First-principles data

Formula; Space group; System; Functional; Remark; Result
monoclinic (P21/c) Hf0.5Zr0.5O2 with La on 6.25% of the cation sites, Si on 3.12% of the cation sites and compensating vacancies on 1.56% of the O sites; -; stress-free, one quasi-random Zr15Hf14La2SiO63 cell; DFT (r2SCAN); not checked against measurements; energy relative to the polar o-phase (Pca2_1) -32.6 meV per formula unit
amorphous HfO2 with 6.7 OH/nm²; -; "reaction O-[C4H12NSi]* + HfCp2Cl2 → O-Hf(C5H5)2Cl* + [C4H12NSi]Cl (HfCp2Cl2 = dichlorobis(cyclopentadienyl)hafnium) at a full inhibitor layer of bis(dimethylamino)dimethylsilane (bound by SiMe2(NMe2)2 + H* → SiC4H12N* + C2H7N; 1.7 per nm²), 1.19 nm² cell, gas at 10 Pa"; transition-state theory on ωB97M-V//r2SCAN+rVV10; "not checked against measurements; from a constrained structure, not a true saddle; one patch of a glass that a learned potential made; with estimated vibrations"; base-10 logarithm of the unimolecular rate constant from the adsorbed state in s⁻¹ at 250 °C -22.2
parallel bilayer MoS2 on the sliding pathway with initial state AbA BcB and final state AbA CaC; -; at +1% biaxial strain, sites lettered from the bottom, anions in capitals; DFT (LDA); the same calculation in r2SCAN+rVV10 missed its lab check; width of a shear domain wall in the Frenkel–Kontorova model 3.37 nm
C; Fd-3m; Al on C's site next to B on C's site, in its lowest form at each charge; DFT (r2SCAN); -; "relaxation volume for q = -1, EF at the VBM 11.6 Å^3; Ω_rel for q = -1 with EF at the conduction-band minimum 10.8 Å^3; sensitivity of the defect formation energy to biaxial tensile strain in the (001) plane, charge state -1, electron chemical potential at the VBM -584 meV/%; lowest slope of formation energy vs. tensile strain among defect orientations, uniaxial stress along [110], charge -1, Fermi level at the valence band maximum -329 meV/%; maximum strain derivative of the defect formation energy over orientations, uniaxial tension along [110], charge state -1, Fermi level at the VBM -248 meV/%"
Si0.75Ge0.25(001)/SiO2 interface with Si0.75Ge0.25 pseudomorphically strained to Si; -; Si dangling bond (backed by two Si and one Ge, a centre of the Pb family) near the interface, 0.9 Å into the Si0.75Ge0.25 from interface 1; DFT (r2SCAN); "one site in one model; one charge is only metastable; the same calculation in HSE06 failed its lab check on Si and SiC"; ε(+1/0) − E_VBM, Si0.75Ge0.25 -0.28 eV
the aqueous oxidation of the Si-Ge bond of Si(OSiH3)3-GeH3 (a cluster model of SiGe under its native oxide) by H2O2; -; 3 further explicit waters, etchant at 1 mol/L, multistep oxidation; ωB97M-V/SMD//B3LYP-D4; "this method missed its lab check; ωB97M-V's barriers for Ge and SiGe are far above those from measured etch rates"; "ΔE‡_elec(gas) contribution to ΔG‡ (25 °C) 37.3 kJ mol⁻¹; continuum solvation contribution to ΔG‡ at 25 °C 12.6 kJ mol⁻¹; ZPE part of the Gibbs barrier (25 °C) -4.5 kJ mol⁻¹; thermal enthalpy term in the activation free energy at 25 °C -2.5 kJ mol⁻¹; entropy correction (-TΔS) to the Gibbs activation energy at 25 °C 64.6 kJ mol⁻¹"
cubic Cu; Fm-3m; in tension along [221], other stresses relaxed; DFT (r2SCAN); this method missed its lab check; "ideal tensile strength (ITS, first local maximum in true stress) 6.83 GPa; ideal strength to Young's modulus ratio 0.035"
low-density non-crystalline InGaZnO4 (mass density 5.24 g/cm³); -; "Ga atom (neighbours O at 1.88, 1.94, 2.00 and 2.04 Å; H at 1.59 Å; nearest metal Zn at 3.06 Å; 1.59 Å from the defect) at an O vacancy holding one H (charge 0; as H on metal; the missing O was bonded to 2 Ga and 1 Zn; nearest metals Ga at 1.8 Å, Ga at 2.0 Å, Zn at 2.3 Å, In at 3.4 Å and In at 3.9 Å)"; HSE06 on r2SCAN geometries; "a learned potential made the glass; it may ionize in a larger cell; this form is never the stable one in HSE06"; "local s spin magnetization inside the PAW sphere 0.015 electrons; p-electron spin moment of the atom within its PAW sphere 0.018 electrons; on-site d spin population (PAW sphere) 0.003 electrons"
zinc blende GaN with Mg on 4.17% of the cation sites and O on 4.17% of the anion sites; -; stress-free, one quasi-random Ga46Mg2N46O2 cell; r2SCAN+rVV10; not checked against measurements; relative energy with respect to the wurtzite phase 16.5 meV per formula unit
Zn2SnO4; P4122; La on Zn's site, on the 4c site with 4 O neighbours at a mean 1.99 Å; r2SCAN with HSE06 band edges + a hydrogenic model with r2SCAN's band mass; "less sure for a partly filled d or f shell; the host's gap may be too narrow; this method missed its lab check"; "(+/0) CTL above the VBM 3.24 eV; (+/0) CTL below the CBM 0.03 eV"
amorphous In-Ga-Zn-O (In:Ga:Zn = 4:2:3); -; "In atom (neighbours O at 2.10, 2.18, 2.20, 2.24 and 2.27 Å; H at 1.87 Å; nearest metal In at 2.98 Å; 1.87 Å from the defect) at an O vacancy holding two H (charge 0; as two H on metals; the missing O was bonded to 3 In; nearest metals In at 1.9 Å, In at 2.2 Å, In at 2.3 Å, Zn at 2.9 Å and Zn at 3.2 Å)"; HSE06 ΔSCF on r2SCAN geometries; "not checked against measurements; a learned potential made the glass"; In 3d BE shift vs. mean In BE of the defect-free film -0.30 eV
SnO2 (P42/mnm) doped on the Sn site at an atomic ratio Sb/(Sb + Sn) = 3.12% (8.6×10²⁰ cm⁻³); -; periodic array of neutral dopants, at the undoped r2SCAN lattice, no spin-orbit coupling; LAK on r2SCAN geometries; the same calculation in HSE06 missed its lab check; "computed carrier-induced bandgap shift at matched electron density (undoped host, uniform neutralising background) -0.001 eV; shift of the absorption edge to higher energy in the dopant-free host with the same number of extra electrons in jellium 1.239 eV; electron optical mass in the jellium-doped pure host at equal carrier density 0.381 m_e; bare plasma frequency ωp of the dopant-free host with equally many electrons in jellium 1.77 eV"
amorphous SiO2 with 4.1 OH/nm²; -; "reaction O-H* + RuCp2 → O-Ru(C5H5)* + CpH (RuCp2 = bis(cyclopentadienyl)ruthenium) at a full inhibitor layer of butylphosphonic acid (bound by BuPO3H2 + OH* → PC4H10O3* + H2O; 3.4 per nm²), less one molecule per cell,, 1.45 nm² cell, gas at 10 Pa"; transition-state theory on ωB97M-V//r2SCAN+rVV10; "not checked against measurements; an unconfirmed saddle; one patch of a glass that a learned potential made; the slab has a lower form; with estimated vibrations"; base-10 logarithm of the unimolecular rate constant from the adsorbed state in s⁻¹ at 250 °C -12.1
HBr/Ge(100) adsorption system, bare p(2×2) substrate with buckled dimers; -; coverage 0.78 per nm², reacted: split into Br (on Ge) and H (on Ge), 1 Br-H bond opened; r2SCAN+rVV10; -; "shortest adsorbate–surface Br–Ge distance 2.35 Å; shortest adsorbate–surface H–Ge distance 1.53 Å"
isolated system of one neutral sulfur atom and one neutral potassium atom; -; lowest electronic state found, head-on collision, by centre-of-mass energy; scalar-relativistic r2SCAN; not checked against measurements; "minimum internuclear distance at a collision energy of 1000 eV 0.4449 Å; minimum internuclear distance at a collision energy of 3000 eV 0.285 Å"
isolated system of one neutral beryllium atom and one neutral tellurium atom; -; lowest electronic state found, relative to the separate atoms; scalar-relativistic ωB97M-V; not checked against measurements; "V(r = 1.5 Å) 3.974 eV; V(r = 1.6 Å) 1.454 eV; V(r = 1.8 Å) -1.210 eV; V(r = 2 Å) -2.004 eV"